HoTlSe2 (space group R-3m), (11-20) surface, 4.1 Å film by DFT (PBEsol) → electron affinity 4.97 eV
Cs2Cd2SnTe4 (space group C2/m), (010) surface, 9.3 Å film by DFT (PBEsol) → electron affinity 2.80 eV
B2PSb (space group R3m), (11-20) facet, 8.6 Å thin film by sX-LDA → electron affinity 4.74 eV
Cs4CrTe4 (space group I-42m), (110) facet, 21.2 Å thin film by hybrid DFT (HSE06) (remark: doubtful: the step to a band edge, which was taken from another method's bands, may not hold here) → electron affinity 2.90 eV
CdI2-type hafnium diselenide, 2D slab, 4 ML by rev-vdW-DF2 → electron affinity 5.26 eV
KSnH (space group Ama2), (100) facet, 9.3 Å thin film by DFT (PBEsol) → electron affinity 2.90 eV
CsInBr3 (space group P-1), (010) facet, 22.5 Å thin film by DFT (PBEsol) → electron affinity 3.11 eV
SrH4N2 (space group I41/amd), (001) facet, 13.6 Å thin film by hybrid DFT (HSE06) → electron affinity 1.39 eV
SnHgS2 (space group R-3m), (11-20) surface, 7.3 Å film by DFT (PBEsol) → electron affinity 4.44 eV
2H-SnS2 (space group P-3m1), sheet, 3 layers by rev-vdW-DF2 → electron affinity 5.47 eV; vs experimental value: SnS2 (P-3m1): electron affinity = 4.16 eV (single crystal, 300 K, slight surface contamination, possible band bending, XPS and IPES)
copper(III) oxide (space group Fdd2), (010) facet, 5.9 Å thin film by DFT (PBEsol) → electron affinity 6.71 eV
Sr2TeBr2 (space group P-3m1), (11-20) facet, 9.5 Å thin film by TASK → electron affinity 0.68 eV
CaZn2P2 (space group P-3m1), (10-11) facet, 9.2 Å thin film by DFT (r2SCAN) → electron affinity 3.77 eV
MgZn4Se5 (space group I-4), (100) facet, 9.0 Å thin film by hybrid DFT (HSE06) → electron affinity 4.08 eV
Ca2SnO4 (space group Pbam), (100) surface, 11.5 Å film by optB88-vdW → electron affinity 3.86 eV
α-cristobalite silica, (001) facet, 7.0 Å thin film by DFT (PBEsol) → electron affinity 4.46 eV; vs experimental value: SiO2 (amorphous): electron affinity = 0.9 eV (300 K, approximate)
rubidium silver bismuth chloride (space group I4/m), (100) facet, 7.3 Å thin film by SG4 → electron affinity 3.25 eV
ZnAlPS, slab model of the (11-20) surface, around 13 Å in thickness, indices relative to the ordered structure's axes by DFT (PBEsol) → electron affinity 4.15 eV
KScO2 (space group P63/mmc), (11-20) facet, 6.4 Å thin film by HSE12 → electron affinity 0.65 eV
NaLiTe (space group P4/nmm), (100) facet, 11.2 Å thin film by hybrid DFT (HSE06) → electron affinity 2.48 eV
Li2TlAsI6 (space group R-3), (11-20) facet, 10.8 Å thin film by DFT (r2SCAN) → electron affinity 4.31 eV
InGaSTe (space group R3m), sheet, 3 layers by TM (remark: doubtful) → electron affinity 5.31 eV
Sr2ZnO2I2 (space group I4/mmm), 2D slab, 2 ML by HSE06+D3 → electron affinity 3.09 eV
TeSe2, sheet by DFT (LDA) → electron affinity 5.43 eV
TiSn4Se10 (space group C2/m), 2D slab, 2 ML by DFT (LDA) → electron affinity 5.80 eV
Zn2SeTe (space group I-42d), (110) surface, 10.4 Å film by WC → electron affinity 3.77 eV
RbVBr3 (space group P63/mmc), (10-10) facet, 19.0 Å thin film by DFT (r2SCAN) → electron affinity 1.92 eV
sodium hydrosulfide (space group R3m), (11-20) facet, 6.6 Å thin film by DFT (r2SCAN) → electron affinity 1.84 eV
Cs2GeF2Cl4 (space group I4/mmm), (100) facet, 7.0 Å thin film by HSEsol+SOC → electron affinity 2.75 eV
antifluorite lithium sulfide, (110) facet, 16.0 Å thin film by WC → electron affinity 1.98 eV
Rb2CuTaSe4 (space group Fddd), (010) facet, 13.8 Å thin film by DFT (r2SCAN) → electron affinity 2.78 eV
MgCd3S2Te2 (space group Cm), (010) surface, 10.9 Å film by SCAN+rVV10 → electron affinity 3.87 eV